Calculated properties

RPBE-D3//r2SCAN+rVV10 run on EtSH adsorbed on hydroxylated α-Al2O3(1-102), with 4.1 terminal OH and 4.1 bridging OH per nm², coverage 0.82 per nm², intact (remark: not checked against measurements; at best metastable, as a reacted form is lower in r2SCAN+rVV10) finished: adsorption energy (negative if bound) = -1.05 eV
ωB97M-V//r2SCAN+rVV10 run on SiMe3(NHSiMe3) adsorbed on hydroxylated hexagonal La2O3(0001), with 10.0 OH per nm², coverage 0.83 per nm², intact (remark: not checked against measurements; one of several forms of this termination; the surface is metastable, as it has a lower form; a bond of the surface opens) finished: adsorption energy (negative if bound) = -1.03 eV
optB88-vdW//rev-vdW-DF2 run on atomic bromine adsorbed on the Si-terminated (10-12) surface of TaSi2 with 3.9 preadsorbed chlorine atoms per nm², 1.53 nm² cell (remark: the same calculation in rev-vdW-DF2 missed its lab check on clean surfaces) finished: adsorption energy (negative if bound) = -3.06 eV, change in adsorption energy from the clean surface (positive if weaker) = 0.05 eV
r2SCAN+rVV10//rev-vdW-DF2 run on Ni(CO)4/Si-terminated NiSi2(111) with an Cl precoverage of 7.8 nm⁻², 1.15 nm² cell (remark: the same calculation in rev-vdW-DF2 missed its lab check on clean surfaces) finished: adsorption energy (negative if bound) = -0.34 eV, change in adsorption energy from the clean surface (positive if weaker) = 0.09 eV
rev-vdW-DF2 run on Ni(CO)4/NiAl(110) adsorption system (Al/Ni-terminated, 4.3 C2H5/nm² preadsorbed), 0.94 nm² cell (remark: this method missed its lab check on clean surfaces; the layer rearranges into a higher form than its reference, and a lower one may exist) finished: adsorption energy (negative if bound) = -1.11 eV, change in adsorption energy from the clean surface (positive if weaker) = 0.62 eV
r2SCAN+rVV10 run on ZrCl4 adsorbed on Pt(111), with a quarter layer of O in fcc hollows (2×2), coverage 0.94 per nm², intact (remark: not checked against measurements; a bond of the surface opens) finished: adsorption energy (negative if bound) = -2.18 eV
r2SCAN+rVV10//rev-vdW-DF2 run on RhCl(CO)2 adsorbed on Rh(111) precovered with 11.9 Al per nm², 1.01 nm² cell (remark: the same calculation in rev-vdW-DF2 missed its lab check on clean surfaces; a bond is so stretched that an adsorbate may be little more than its pieces; an adsorbed state may be short-lived; it may split as it lands; the search may have missed a lower arrangement of the layer; the slab's lower magnetic state isn't used) finished: adsorption energy (negative if bound) = -4.43 eV, change in adsorption energy from the clean surface (positive if weaker) = -0.30 eV
HSE06-D3//r2SCAN+rVV10 run on CO on 1 ML H-capped Ge(111) (one H atop each top Ge), coverage 0.80 per nm², intact (remark: not checked against measurements) finished: adsorption energy (negative if bound) = -0.12 eV
ωB97M-V//r2SCAN+rVV10 run on CO adsorbed on bare rutile-phase GeO2(110), coverage 0.93 per nm², intact (remark: depends on the slab's thickness) finished: adsorption energy (negative if bound) = -0.55 eV
optB88-vdW//rev-vdW-DF2 run on O3 on Cl/Ru(0001) at an Cl precoverage of 5.9 atoms/nm², 1.02 nm² cell (remark: the same calculation in rev-vdW-DF2 missed its lab check on clean surfaces; an adsorbed state may be short-lived; it may split as it lands) finished: adsorption energy (negative if bound) = -2.98 eV
r2SCAN+rVV10 run on aminated m-HfO2(001) (3.8 bridging NH2, 3.8 bridging OH per nm²) with adsorbed C2H4, coverage 0.95 per nm², intact (remark: not checked against measurements; the surface is metastable, as it has a lower form) finished: adsorption energy (negative if bound) = -0.37 eV
r2SCAN+rVV10//rev-vdW-DF2 run on H2 on Cl/Ir(111) at an Cl precoverage of 7.8 atoms/nm², 1.03 nm² cell (remark: the same calculation in rev-vdW-DF2 missed its lab check on clean surfaces; the search may have missed a lower arrangement of the layer) finished: adsorption energy (negative if bound) = -0.36 eV
RPBE//rev-vdW-DF2 run on HCHO adsorbed on ethylbenzene-precovered Mo(110) (1.7 PhEt/nm²), 1.75 nm² cell, PhEt: ethylbenzene (remark: the same calculation in rev-vdW-DF2 missed its lab check on clean surfaces; the search may have missed a lower arrangement of the layer) finished: adsorption energy (negative if bound) = -1.42 eV
RPBE-D3//r2SCAN+rVV10 run on acetylacetone (enol) adsorbed on β-Si3N4(0001) with 6.0 Si-H and 6.0 NH per nm², coverage 0.67 per nm², intact (remark: not checked against measurements) finished: adsorption energy (negative if bound) = -0.57 eV
RPBE-D3//r2SCAN+rVV10 run on EtOH adsorbed on hydroxylated MgO(111), with 13.1 bridging OH per nm², coverage 1.09 per nm², intact (remark: not checked against measurements) finished: adsorption energy (negative if bound) = -0.69 eV
HSE06-D3//r2SCAN+rVV10 run on RuO4 adsorbed on single-layer WS2 without a substrate, coverage 0.72 per nm², intact (remark: not checked against measurements) finished: adsorption energy (negative if bound) = -0.57 eV
rev-vdW-DF2//r2SCAN+rVV10 run on CO adsorbed on hydroxylated monoclinic ZrO2(-111), with 2.3 terminal OH, 2.3 bridging OH and 2.3 H2O per nm², coverage 0.75 per nm², intact (remark: not checked against measurements) finished: adsorption energy (negative if bound) = -0.41 eV
r2SCAN+rVV10//rev-vdW-DF2 run on Al(CH3)2Cl adsorbed on Al/Ir-terminated IrAl(110) precovered with 7.8 Cl per nm², 1.02 nm² cell (remark: the same calculation in rev-vdW-DF2 missed its lab check on clean surfaces; the surface itself rearranges; the layer rearranges into a higher form than its reference, and a lower one may exist; an adsorbed state may be short-lived; it may split as it lands) finished: adsorption energy (negative if bound) = 0.83 eV, change in adsorption energy from the clean surface (positive if weaker) = 3.03 eV
rev-vdW-DF2 run on Al(C2H5)2(dmap) adsorbed on Al/Cu-terminated η2-CuAl(001) (axes b < c < a), dmap: 1-dimethylamino-2-propoxide (remark: this method missed its lab check) finished: adsorption energy (negative if bound) = -2.11 eV, formation energy (against Al(s), CH4(g), H2O(g), NH3(g) and H2(g)) = 3.68 eV
rev-vdW-DF2 run on IrF6 adsorbed on Si-terminated IrSi(011) (axes b < a < c) precovered with 7.6 I per nm², 1.57 nm² cell (remark: this method missed its lab check on clean surfaces; the layer rearranges into a higher form than its reference, and a lower one may exist) finished: adsorption energy (negative if bound) = -2.43 eV
RPBE//rev-vdW-DF2 run on adsorbed CO on Al/Ru-terminated RuAl(110) (remark: the same calculation in rev-vdW-DF2 missed its lab check) finished: adsorption energy (negative if bound) = -1.90 eV, formation energy (against CH4(g), H2O(g) and H2(g)) = 0.82 eV
rev-vdW-DF2 run on MoO2Cl adsorbed on Si-terminated Mo3Si(110) precovered with 11.8 O per nm², 1.35 nm² cell (remark: this method missed its lab check on clean surfaces; the surface itself rearranges; the layer rearranges into a higher form than its reference, and a lower one may exist; the layer has a lower arrangement that the search missed) finished: adsorption energy (negative if bound) = -3.79 eV
rev-vdW-DF2 run on WO2Cl2 adsorbed on the silicon-terminated (112) face of tetragonal WSi2 already covered with 18.5 tungsten atoms per square nanometer, 1.24 nm² cell (remark: this method missed its lab check on clean surfaces; the surface itself rearranges; an adsorbed state may be short-lived; it may split as it lands; the layer is metastable) finished: adsorption energy (negative if bound) = -7.76 eV
r2SCAN+rVV10 run on NF3 adsorbed on bare In0.5Ga0.5As(110), coverage 0.69 per nm², intact (remark: this method missed its lab check; the alloy is an ordered stand-in; at best metastable, as a reacted form is lower in r2SCAN+rVV10) finished: adsorption energy (negative if bound) = -0.26 eV
r2SCAN+rVV10 run on SiH2(NHtBu)2 adsorbed on a free monolayer of MoS2, with one top S in 16 missing, coverage 0.72 per nm², intact (remark: not checked against measurements) finished: adsorption energy (negative if bound) = -0.69 eV
optB88-vdW//rev-vdW-DF2 run on Si3H8 adsorbed on Co/Si-terminated CoSi(100) precovered with 8.5 Cl per nm², 1.17 nm² cell (remark: the same calculation in rev-vdW-DF2 missed its lab check on clean surfaces; the surface itself rearranges; it may split as it lands) finished: adsorption energy (negative if bound) = -0.56 eV
RPBE//rev-vdW-DF2 run on SiCl3CH3 adsorbed on the (010) surface of NiSi with mixed Ni/Si termination (lattice parameters b < a < c) (remark: the same calculation in rev-vdW-DF2 missed its lab check) finished: adsorption energy (negative if bound) = 0.30 eV, formation energy (against CH4(g), SiH4(g), HCl(g) and H2(g)) = -1.66 eV
RPBE-D3//r2SCAN+rVV10 run on ZnEt2 adsorbed on GaAs(100)-(2×2), ending in As dimers with one H each, coverage 0.78 per nm², intact (remark: not checked against measurements) finished: adsorption energy (negative if bound) = -0.72 eV
r2SCAN+rVV10 run on WCl5 adsorbed on Si0.5Ge0.5(100) terminated by OH at every dimer Si and H at every dimer Ge, on alternating sides of the row, coverage 0.82 per nm², intact (remark: not checked against measurements; the gap nearly closes, so it's sensitive to the cell and method; one random arrangement of the alloy) finished: adsorption energy (negative if bound) = -1.35 eV
rev-vdW-DF2//r2SCAN+rVV10 run on MeOH adsorbed on α-cristobalite SiO2(101) with 4.9 Si-H per nm², coverage 0.61 per nm², intact (remark: not checked against measurements) finished: adsorption energy (negative if bound) = -0.28 eV
r2SCAN+rVV10//rev-vdW-DF2 run on Si2Cl6 adsorbed on Ni-terminated δ-Ni2Si(100) (axes b < a < c) precovered with 13.4 Si per nm², 1.05 nm² cell (remark: the same calculation in rev-vdW-DF2 missed its lab check on clean surfaces) finished: adsorption energy (negative if bound) = -0.61 eV
rev-vdW-DF2//r2SCAN+rVV10 run on MgCp2 adsorbed on bare anatase TiO2(101), coverage 0.86 per nm², intact (remark: not checked against measurements; partly dissociated, with a bond stretched by over 18%) finished: adsorption energy (negative if bound) = -1.18 eV